Computed values

SiH4* → SiH3* + H* on F-precovered, Si-terminated Mo3Si(110) (17.7 F/nm²), A = 1.35 nm² | rev-vdW-DF2 (remark: this method missed its lab check on clean surfaces' barriers; the surface itself rearranges; it may split as it lands; the barrier may be too high, as the path starts above the reactants' lowest state; the layer rearranges into a higher form than its reference, and a lower one may exist) | activation barrier from the adsorbed reactant 2.28 eV
step from cyclo[CCH2CH2CHCCH2CHCH]* and O* (initial state) to cyclo[CCH2CHCHCCH2CHCH]* and OH* (final state) on the Rh(100) facet | rev-vdW-DF2 (remark: not checked against measurements) | reaction energy (each species adsorbed separately) -0.23 eV
HNMe2 adsorbed on Si(100)-(2×1), with one Br on each dimer atom, not dissociated, surface concentration 0.85E14 cm-2 | r2SCAN+rVV10 | net Bader charge on the adsorbate 0.00 e | vacuum level shift on adsorption -0.03 eV
a-In–Ga–Zn–O with cation ratio In:Ga:Zn = 2:3:1, In atom (bonded to 5 O; 3.24 Å from the defect) at an O vacancy holding one H (charge -1; as H on metal; the missing O was bonded to 1 In, 1 Ga and 1 Zn; nearest metals In at 1.8 Å, Zn at 2.1 Å, Ga at 2.3 Å, In at 3.2 Å and In at 3.3 Å) | LAK on r2SCAN geometries (remark: such values missed their lab check, which had only other elements; a learned potential made the glass; it may ionize in a larger cell; metals trap two of the electrons, and in HSE06 such forms are almost never as stable as charge +1; includes a lasting rearrangement of the glass) | quadrupole coupling C_Q of ¹¹⁵In 137 MHz
GaN (gallium nitride), Ca–Mn defect pair (Ca_Ga–Mn_Ga), charge +1, spin 1, about Cs symmetry, nucleus: N with 1 Mn at 1.82 Å and 3 Ga at 2.02 to 2.03 Å, 1.82 Å from the atom with the most spin, mean of 2 alike | DD-PBE0 on HSE06 geometries | isotropic ¹⁴N hyperfine coupling a -2.54 MHz | axial ¹⁴N hyperfine coupling b (A∥ = a + 2b) -1.97 MHz | quadrupole coupling eQVzz/h of ¹⁴N 1.11 MHz | net spin on the atom (in its Voronoi cell) -0.033 electrons
Si–O bond cleavage in SiF3-OTi(OH)3 (titanium silicate cluster model) by HF with H3O⁺ in aqueous solution, 3 more waters included explicitly, 1 mol dm⁻³ etchant with its components already associated, proceeds associatively | r2SCAN-D4/SMD//B3LYP-D4 (remark: this method missed its lab check; the metal has fewer neighbors than in many solids, so may react far more easily than its film; the metal may hold too few waters; forms with a further bridge, which can be much lower, were left out) | Gibbs energy barrier at 25 °C (largest rise from the reactants or any minimum reached first, even off the path) 43.2 kJ/mol | log10 of the Eyring rate per bond in s⁻¹ (25 °C, 1 mol/L of preassociated etchant) 5.2
In-Zn-O in the amorphous phase (In:Zn at. ratio 2:1), Zn atom (bonded to 4 O; 3.65 Å from the defect) (the higher in shift of 2 such) at an O vacancy (charge +2; the missing O was bonded to 1 In and 3 Zn; nearest metals Zn at 1.9 Å, Zn at 2.3 Å, Zn at 2.4 Å, In at 2.5 Å and In at 3.3 Å) | r²SCAN (remark: not checked against measurements; a learned potential made the glass; without the cell's charged background, about 0.2 eV higher per unit of positive charge; with the core hole its sign may differ) | initial-state Zn 1s binding-energy shift (relative to its element's mean in the defect-free film) 0.28 eV | initial-state Zn 1s binding-energy shift (relative to the same atom without the defect) 0.12 eV
β-Si3N4(0001) with 6.0 NH2 and 6.0 NH per nm², reaction N-Zr(NEtMe)3* + NH3 → N-Zr(NH2)(NEtMe)2* + HNEtMe (co-reactant's ligand exchange; following N-H* + Zr(NEtMe)4 → N-Zr(NEtMe)3* + HNEtMe; the grafted Zr is bonded to one NH and one NH2 of the surface), 1.50 nm² cell | transition-state theory on RPBE//r2SCAN+rVV10 (remark: r2SCAN+rVV10 missed its lab check on barriers) | log10 of the rate of crossing the barrier in s⁻¹ (from the gas at 1 Torr, per free site, 100 °C) -3.2 | log10 of the rate of crossing the barrier in s⁻¹ (from the gas at 1 Torr, per free site, 200 °C) -2.0 | log10 of the rate of crossing the barrier in s⁻¹ (from the gas at 1 Torr, per free site, 300 °C) -1.2 | log10 of the rate of crossing the barrier in s⁻¹ (from the gas at 1 Torr, per free site, 400 °C) -0.6 | log10 of the rate constant of crossing the barrier in s⁻¹ (from the adsorbed state, 100 °C) 3.6 | log10 of the rate constant of crossing the barrier in s⁻¹ (from the adsorbed state, 200 °C) 5.5
SiH2I2* → SiHI2* + H* on the Si-terminated NbSi2(10-12) surface with 7.8 CH3/nm² preadsorbed, A = 1.53 nm² | RPBE//rev-vdW-DF2 (remark: the surface itself rearranges; an adsorbed state may be short-lived; it may split as it lands; the layer rearranges into a higher form than its reference, and a lower one may exist; may include a further rebuilding of the surface; the reactant is unbound in this method, so this means little) | activation barrier from the adsorbed reactant 2.21 eV
a-In–Ga–Zn–O with cation ratio In:Ga:Zn = 3:2:1, O atom (bonded to 3 In and 1 Zn at 2.08 to 2.24 Å), quenched, defect-free, sample ID 4 | LAK on r2SCAN geometries (remark: such values missed their lab check; a learned potential made the glass) | quadrupole coupling C_Q of ¹⁷O 3.25 MHz
clean (-111)-oriented slab of monoclinic HfO2, etch step F2(g) → F (on 1 Hf) + F (on 2 Hf), with the surface's O-Hf and O-O formed, and Hf-O parted (F2 breaking its F-F bond), cell area 1.31 nm² | r2SCAN+rVV10 (remark: other bonds change too) | zero-point correction to the reaction energy (from the separated reactants to the product) 0.04 eV
free-standing (110)-cut membrane of rutile-structured GeO2 (P42/mnm) comprising 6 cationic layers, unpassivated slab, 2×1 in-plane supercell, 1 Hf in place of Ge per 36 Å², dopants mid-slab | r2SCAN+rVV10 (remark: not checked against measurements) | mean effective coordination number of Hf 6.0 | mean bond length of Hf 2.012 Å | mean Bader charge of Hf 2.67 e | mean change in the bond vectors far from the dopants 0.01 Å
SiO2 (silica) [P3121], mode I cleavage on (11-20), α-quartz polymorph, O/O terminations, corrugated fracture surfaces overlapping by 1.05 Å along the plane normal | r²SCAN | traction (at a rigid opening of 0.15 Å) 31.0 GPa | traction (at a rigid opening of 0.3 Å) 47.0 GPa | traction (at a rigid opening of 0.45 Å) 53.8 GPa | traction (at a rigid opening of 0.56 Å) 55.0 GPa | traction (at a rigid opening of 0.6 Å) 54.9 GPa | traction (at a rigid opening of 0.8 Å) 51.1 GPa
LaAlO3 with an amorphous structure, reaction Al-O + NH3 → Al-NH2 + H-O of one molecule with one Al-O bond, one representative 1.81 Å bond forming angles of 94°, 97° and 158° at O, with 4 O ligands on the attacked Al and 2 Al and 2 La on the leaving O | r2SCAN+rVV10 (remark: a learned potential made the glass; other bonds change too; the attacked bond doesn't fully break; the search may have missed a lower form) | zero-point correction to the reaction energy (from the free gas and the empty glass) 0.12 eV
amorphous CaMgSi2O6, reaction Si-O + HF → Si-F + H-O of one molecule with one Si-O bond, at one 1.62 Å bond picked for a low transition state, with the attacked Si bonded to 4 O, and the leaving O to 1 Si and 2 Mg at angles of 110° and 120° to the bond | r2SCAN+rVV10 (remark: barely checked against measurements; a learned potential made the glass; other bonds change too; probably about 0.2 eV too low, to judge by coupled cluster on molecules; the search is unsure in glasses with a metal; the highest of 2 saddles; the attacked bond doesn't fully break) | transition-state energy (relative to the free gas and the empty glass) -0.49 eV
O2 on the fluorinated (111) surface of bixbyite Y2O3 carrying 9.3 F atoms per nm², not dissociated, surface concentration 0.52E14 cm-2 | HSE06-D3//r2SCAN+rVV10 (remark: not checked against measurements; one of several forms of this termination) | adsorption energy (negative if bound) -0.13 eV